1. Al/Co-terminated CoAl(110): Al(Me-amd)I2* -> AlI2* + Me-amd*, Me-amd: N,N'-dimethylacetamidinate: rev-vdW-DF2 (remark: this method missed its lab check; an adsorbate has partly split; close to its periodic image, so may depend on the cell's size; only an estimate, as no saddle converged; further bonds break past the saddle) reaction barrier measured from the adsorbed reactant 2.65 eV
2. aqueous C4H15N3²⁺, singlet, protonated at amine N ×2; ligand, in any protonation state: diethylenetriamine: B3LYP-D4/C-PCM with no outer waters highest ν_harm 3538 1/cm
3. underdense amorphous InGaZnO4 of density 5.24 g/cm³, Zn atom (bonded to 3 O; 3.28 Å from the defect) at an O vacancy holding one H (charge -1; as H on metal; the missing O was bonded to 2 Ga and 1 Zn; nearest metals Ga at 2.0 Å, Ga at 2.2 Å, In at 2.6 Å, Zn at 2.6 Å and Ga at 3.3 Å): r²SCAN (remark: not checked against measurements; a learned potential made the glass; it may ionize in a larger cell; metals trap two of the electrons, and in HSE06 such forms are almost never as stable as charge +1; without the cell's charged background, about 0.2 eV higher per unit of positive charge; with the core hole its sign may differ) Zn 1s binding energy shift in the initial-state approximation, relative to the Zn mean in the pristine film 0.74 eV, Zn 1s BE shift (initial state only, same atom, defective minus pristine) 0.04 eV
4. o-HfO2 (Pca2₁, polar), epitaxially strained to the (111) plane of the polar phase at -2% biaxial strain, in its own lowest-energy orientation: GGA-PBEsol (remark: not checked against measurements) shortest pseudocubic lattice parameter 4.982 Å, pseudocubic lattice parameter bpc, with apc ≤ bpc ≤ cpc 5.010 Å, largest of the three pseudocubic cell lengths 5.181 Å
5. Rh(C2H4)2Cp adsorbed on Rh(111) precovered with 10.2 O per nm², 1.57 nm² cell: rev-vdW-DF2 (remark: this method missed its lab check on clean surfaces) formation energy (against Rh(C2H4)2Cp(g)) -1.16 eV
6. amorphous SiO2 film surface with an areal OH density of 4.1/nm², reaction O-H* + Hf(MeCp)2Me2 → O-Hf(MeCp)Me2* + MeCpH (Hf(MeCp)2Me2 = dimethylbis(methylcyclopentadienyl)hafnium), lateral cell area: 1.45 nm²: r2SCAN+rVV10 (remark: not checked against measurements; one patch of a glass that a learned potential made; the slab has a lower form) final-state energy with products adsorbed, relative to reactants at infinite separation -1.06 eV, reaction energy between isolated reactants and isolated products -0.26 eV, desorption energy of the gaseous by-product 0.79 eV
7. the gas-phase dissociative ionization e⁻ + Zr(OMe)4(NH3) → Zr(OMe)3(NH3)⁺ + OCH3 + 2 e⁻: r2SCAN-D4//ωB97X-D3(BJ) (remark: not checked against measurements) thermochemical threshold at 0 K 8.93 eV
8. the gas-phase dissociative ionization e⁻ + MoH2Cl4 → MoHCl4⁺ (rearranged) + H + 2 e⁻: ωB97M-V//ωB97X-D3(BJ) (remark: not checked against measurements; the neutral has a lower form) thermochemical threshold at 0 K 9.48 eV
9. Ga interstitial in hydrogenated amorphous silicon carbonitride (a-SiCN:H, 21 at.% H), charge: 0, configurational average over supercells: PBEsol on r2SCAN geometries (remark: not checked against measurements; the glass is a bond-switching model; charge or spin leaves the guest in some cells; the guest binds to a flaw of the glass in some cells) energy barrier to migrate 10 Å from the most stable site 3.23 eV
10. zinc-blende GaAs in F-43m, interstitial Mg, charge +2: HSE06 (partly with r2SCAN force constants) + T-matrix (remark: not checked against measurements; the defect's scattering is probably a little low; a weak resonance can come from the cell's size) resonance frequency for phonon scattering 4.4 THz
11. the reaction Al(CH3)Br* → AlBr* + CH3* on Mo(321): optB88-vdW//rev-vdW-DF2 (remark: the same calculation in rev-vdW-DF2 missed its lab check; further bonds break past the saddle) reaction barrier measured from the adsorbed reactant 0.06 eV
12. NiCp2 adsorbed on Si(100)-(2×1), with one OH and one H on each dimer, and every OH on the same side of the row, coverage 0.85 per nm², reacted: 2 of its C on 1 Si, inserted into a surface bond, and in the adsorbate 2 Ni-C bonds opened, and in the surface 1 Si-Si bond opened: HSE06-D3//r2SCAN+rVV10 (remark: not checked against measurements; other products may be lower) reactive adsorption energy relative to the gas-phase molecule (negative = exothermic) -0.59 eV
13. an isolated pair of neutral Ne and Lu atoms, lowest electronic state found, spin-unrestricted: scalar-relativistic r2SCAN S² expectation value at an internuclear distance of 0.6 Å 0.76, S² expectation value at an internuclear distance of 0.7 Å 1.76, S² expectation value at an internuclear distance of 0.8 Å 1.76, S² expectation value at an internuclear distance of 0.9 Å 0.80, S² expectation value at an internuclear distance of 1 Å 0.77, S² expectation value at an internuclear distance of 1.1 Å 0.77
14. neutral V atom interacting with a neutral Ta atom in vacuum, lowest state found, referenced to the free atoms: scalar-relativistic LDA (remark: not checked against measurements) energy relative to the separated atoms at R = 0.7 Å 631.1 eV, energy relative to the separated atoms at R = 0.8 Å 354.6 eV, energy relative to the separated atoms at R = 0.9 Å 202.0 eV
15. c-BN, O–C defect pair (O_N–C_N), energetically preferred configuration in each charge state: HSE (remark: not checked against measurements) relaxation volume of the defect with charge +1, electron chemical potential at the VBM 2.5 Å^3, defect relaxation volume in charge state +1 at EF = E_CBM 3.0 Å^3, minimum dE_f/dε over defect orientations for biaxial tensile strain in the (001) plane, q = +1, EF at the VBM -119 meV/%, largest (most positive) strain derivative of the formation energy among defect orientations, (001) biaxial tension, charge state +1, Fermi level at the valence band maximum -73 meV/%, lowest slope of formation energy vs. tensile strain among defect orientations, uniaxial stress along [110], charge +1, Fermi level at the valence band maximum -67 meV/%, formation energy change per unit tensile strain under [110] uniaxial stress, highest value over orientations, q = +1, EF at the valence band maximum -18 meV/%
16. a-InGaZnO (In:Ga:Zn = 1:3:2), In atom (with a share of the trapped electrons; neighbours O at 2.25, 2.30, 2.35, 2.56 and 2.64 Å; nearest metal Zn at 2.84 Å; 3.27 Å from the defect) at interstitial H (charge -1; as a hydroxyl; nearest metals Ga at 2.3 Å, Zn at 2.6 Å, Ga at 2.7 Å, Zn at 2.9 Å and Zn at 3.3 Å): HSE06 on r2SCAN geometries (remark: such values missed their lab check, which had only other elements; a learned potential made the glass; metals trap two of the electrons, and in HSE06 such forms are almost never as stable as charge +1) C_Q(¹¹⁵In) -227 MHz, asymmetry parameter of the nuclear quadrupole interaction 0.43
17. aluminum (111) surface, bare before adsorption, with 3.6 × 10¹⁴ O atoms/cm² adsorbed, reaction O(g) → O(surface), lateral cell area of 0.83 nm²: rev-vdW-DF2//r2SCAN+rVV10 (remark: r2SCAN+rVV10 missed its lab check) mean ΔE_rxn from zero up to this coverage -7.67 eV
18. wurtzite GaN with Mg on 25% of the cation sites and Hf on 25% of the cation sites, stress-free, one quasi-random Ga24Mg12Hf12N48 cell, single domain: r2SCAN+rVV10 frozen-ion piezoelectric stress coefficient e33 -0.69 C m⁻², internal-strain part of the piezoelectric stress constant e33 3.21 C m⁻², C33 at fixed internal atomic coordinates 359 GPa
19. TiO2 in the rutile structure, (111) film clamped to the lattice of SnO2, space group Cc, the ideal rutile cell's axes a ≤ b: LDA (remark: not checked against measurements; undoped rutile TiO2 comes out much too soft) average a-axis polar displacement of titanium atoms 0.080 Å, average polar displacement of Ti along b 0.080 Å, average polar shift of Ti in the c direction 0.085 Å
20. CH3NH(ads) on CoSi2(111) with Si termination: r2SCAN+rVV10//rev-vdW-DF2 (remark: the same calculation in rev-vdW-DF2 missed its lab check) energy of formation from CH4(g), NH3(g) and H2(g) -0.11 eV
21. the reaction Ti(CH3CH(CH3)O)4(NH2)* → Ti(CH3CH(CH3)OH)(CH3CH(CH3)O)3(NH)* on N/Ti-terminated TiN(100): rev-vdW-DF2 (remark: this method puts whole depositions too far uphill) reaction energy at infinite separation of the adsorbed species 1.35 eV
22. amorphous phase of Si2N2O, reaction Si-N + HF → Si-F + H-N of one molecule with one Si-N bond, N bound to 3 Si is displaced from Si with 1 O and 3 N ligands, at a single representative 1.75 Å bond forming Si–N–Si angles of 87° and 134°: rev-vdW-DF2 on r2SCAN+rVV10 geometries (remark: not checked against measurements; a learned potential made the glass) energy of the unreacted molecule adjacent to the bond vs. the isolated molecule and guest-free glass -0.52 eV
23. Ge(111) with one Cl on each top Ge atom, etch step H(g) → H (on its neighbour Ge), with none of the surface's bonds parted (the first reaction of H• near the Ge-Ge back bond of (*Ge)3GeCl), lateral cell area of 1.25 nm²: r2SCAN+rVV10 (remark: the saddle may be that of another motion) Ge-H separation at the saddle point (bond formed in the reaction) 3.38 Å, lower bound on the imaginary-mode wavenumber of the transition state 242 1/cm
24. pristine Ir(111), reacted HI (split into I (on Ir) and H (on Ir)), adsorbed at an areal density of 0.98/nm²: r2SCAN on r2SCAN+rVV10 geometries (remark: other products may be lower) work function with the adsorbate present 5.02 eV